Simulation summary

MnNb2S6, 2D sheet | MS0 | density of states within about 0.4 eV of the Fermi level 0.237 states/eV per atom | spin polarisation near the Fermi level -35.93 % | largest spin moment on one atom 3.030 μB
TaCo2Al [Fm-3m], As substituting for Co, 1 in 16 | PBEsol | density of states within about 0.4 eV of the Fermi level 0.648 states/eV per atom | spin polarisation near the Fermi level -20.97 % | net spin moment of the cell 13.61 μB | largest spin moment on one atom 1.001 μB
MnPd2Al4 [#12] | r²SCAN+SOC | density of states within about 0.4 eV of the Fermi level 0.357 states/eV per atom | largest spin moment on one atom 3.606 μB | largest orbital moment on one atom, in size 0.020 μB
TiNb4TaC6 [#1], S_C (next to 3 Nb, 1 Ta and 2 Ti), sublattice concentration 1/18 | PBEsol | density of states within about 0.4 eV of the Fermi level 0.338 states/eV per atom
Ca2Pd3Al4Ge [#115] | WC | density of states within about 0.4 eV of the Fermi level 0.454 states/eV per atom
Ti5CN4 [#139], neutral V_Ti (next to 4 C and 2 N), calculated in a cell of 50 atoms | r2SCAN | density of states within about 0.4 eV of the Fermi level 0.343 states/eV per atom
ordered ScVGe0.5Si0.5 [#99], neutral Sc_V, calculated in a cell of 24 atoms | LDA | density of states within about 0.4 eV of the Fermi level 0.876 states/eV per atom | net spin moment of the cell 0.000 μB | largest spin moment on one atom 0.000 μB
CuFeSb [#166], Co_Fe, sublattice concentration 1/8 | HSE06 | density of states within about 0.4 eV of the Fermi level 0.317 states/eV per atom | spin polarisation near the Fermi level -5.42 % | net spin moment of the cell 19.62 μB | largest spin moment on one atom 2.883 μB
ordered W0.5Mo2.5Al [#115], Ti_W, sublattice concentration 1/4 | HSE06 | density of states within about 0.4 eV of the Fermi level 0.324 states/eV per atom
LaAg2SnGe [#107], Al_Ge, sublattice concentration 1/5 | PBEsol | density of states within about 0.4 eV of the Fermi level 0.300 states/eV per atom
RuCoCu2Al6 [#156] | PBEsol | density of states within about 0.4 eV of the Fermi level 0.392 states/eV per atom
SnTe2 [P63mc], Sb substituting for Te (site 1 of 2), 1 in 16 | r²SCAN+rVV10 | density of states within about 0.4 eV of the Fermi level 0.451 states/eV per atom
LaRh2Cu4 [#139], Zr_La, sublattice concentration 1/4 | PBEsol | density of states within about 0.4 eV of the Fermi level 0.771 states/eV per atom
Au2AgSn [#123], Pd_Ag, sublattice concentration 1/8 | HSEsol | density of states within about 0.4 eV of the Fermi level 0.249 states/eV per atom
VAu15Cu16 [#139] | r2SCAN | density of states within about 0.4 eV of the Fermi level 0.328 states/eV per atom | spin polarisation near the Fermi level 13.62 % | largest spin moment on one atom 2.522 μB
Hf2Mo3Si4 [#14] | PBEsol | density of states within about 0.4 eV of the Fermi level 0.552 states/eV per atom
Mg4CuO5 [#139], Li_Cu, sublattice concentration 1/5 | PBEsol | density of states within about 0.4 eV of the Fermi level 0.159 states/eV per atom | spin polarisation near the Fermi level -10.49 % | net spin moment of the cell 3.352 μB | largest spin moment on one atom 0.481 μB
Nb3SiC [#63], N_C, sublattice concentration 1/6 | r2SCAN | density of states within about 0.4 eV of the Fermi level 0.427 states/eV per atom
YSc2Zn [#99], neutral H_i, calculated in a cell of 32 atoms | r²SCAN+SOC | density of states within about 0.4 eV of the Fermi level 1.206 states/eV per atom
CaY6Se8 [#225] | PBEsol (remark: doubtful) | density of states within about 0.4 eV of the Fermi level 0.415 states/eV per atom
RbCo2Se2 [#139], S_Se, sublattice concentration 1/10 | r2SCAN (remark: doubtful: it relaxed to a cell whose proportions differ from the given one's by over 8%) | density of states within about 0.4 eV of the Fermi level 0.397 states/eV per atom | spin polarisation near the Fermi level -60.39 % | net spin moment of the cell 24.98 μB | largest spin moment on one atom 2.248 μB
YNb2Ru3 [#123], neutral Nb_i, calculated in a cell of 24 atoms | HSE06 | density of states within about 0.4 eV of the Fermi level 0.477 states/eV per atom
LaIrPdAs2 [#129], Pb_As (5-fold site), sublattice concentration 1/16 | HISS (remark: doubtful: the differences between the cells may be largely numerical noise or rounding) | density of states within about 0.4 eV of the Fermi level 0.310 states/eV per atom
Zn3Al2Sn3N8 [#6], neutral V_Al (site 2 of 2), calculated in a cell of 32 atoms | PBEsol | density of states within about 0.4 eV of the Fermi level 0.255 states/eV per atom